Compound, Space group, Theory, Directional harmonic mean hole mass ⟨1/mh*⟩⁻¹ [m_e], Median optical transition energy [eV]
N2 S1 Se2 Y4, C2/m, PBEsol, 0.846, 5.124